DFT results

AuCoS2 in P2/c / DFT-LDA (remark: doubtful: it includes the strain energy of another functional's geometry) / enthalpy of formation: -0.45 eV per atom
BaPb3S4 in P4/mmm / AM05 / enthalpy of formation: -1.02 eV per atom
O1-nickel(IV) oxide in P-3m1 / optB86b-vdW (remark: doubtful: it relaxed to a cell whose proportions differ from the given one's by over 8%) / direction-averaged hole mass m_h (harmonic mean): 3.373 m_0
RhSn2 in I4/mcm, ε_biax = +1% in the (110) plane / MGGAC / N(E) within ~0.2 eV of E_F: 0.388 states/eV per atom
KTlO in C2/m, -2.4% uniaxial strain along [010] / TASK / direction-averaged hole mass m_h (harmonic mean): 1.705 m_0
Al7P6Sb in Cm / PET-OMAD-S (machine-learned potential) / lowest q = 0 optical phonon frequency ν_opt (minus sign if imaginary): 64.76 1/cm
Br5CsSn2 in I4/mcm, uniaxial [110] strain of -1.5% / r²SCAN / average Poisson strain: 0.380 %
Al2LaO6Sc in P-3m1 / evGW0@r2SCAN / theoretical direct band gap: 5.955 eV / median optical transition energy E_med: 12.32 eV
YScO4 in Cm, -1% biaxial strain in the (001) plane / r²SCAN / cell volume per atom: 11.7 Å^3/atom
C12H10Cl2HgN2O4 in P-1, -4.5% biaxial strain in the (001) plane / HSE06+D3 (remark: doubtful) / direction-averaged hole mass m_h (harmonic mean): 1.953 m_0
Co3MnNi3Pt in Amm2, at the lattice parameters of MnFeCo3Ni3 / GGA-PBEsol / N(E) within ~0.2 eV of E_F: 1.340 states/eV per atom / spin polarisation in the vicinity of the Fermi level: -17.79 % / largest on-site spin moment: 2.670 μ_B
MgS3Se2Zn4 in Imm2 / r2SCAN+SOC (remark: doubtful: it includes the strain energy of another functional's geometry) / enthalpy of formation: -1.05 eV per atom
CsSrH3 in Pm-3m, +2% uniaxial strain along [001], other dimensions held / PET-OMat-S (machine-learned potential) (remark: without LO-TO splitting) / maximum zone-center phonon frequency (no LO-TO splitting): 985 1/cm
GeSn3 in I-42d / r²SCAN / density: 7.011 g cm⁻³ / mean nearest-neighbour distance: 2.889 Å / unit cell dimension a: 8.032 Å / c: 6.297 Å / average of the 6 shortest interatomic distances from the Ge site: 2.935 Å
Au6CoMnPt in Cm / r2SCAN+rVV10 / net spin moment: 0.73 μ_B/atom
PdS2Ti in P-6m2 / r2SCAN+rVV10 / N(E) within ~0.2 eV of E_F: 0.831 states/eV per atom / Fermi-surface average of v_F: 2.426 10⁵ m/s